{"formula": "Be4GeSn", "sg": "R-3m", "xc": "DFT (PBEsol)", "remark": "without LO-TO splitting", "highest zone-center phonon frequency [cm⁻¹]": 490}
{"formula": "MnNiSe₂", "sg": "P4̄m2", "xc": "r2SCAN+rVV10", "remark": "doubtful: it relaxed to a cell whose proportions differ from the given one's by over 8%; without LO-TO splitting", "highest zone-center phonon frequency [cm⁻¹]": 263}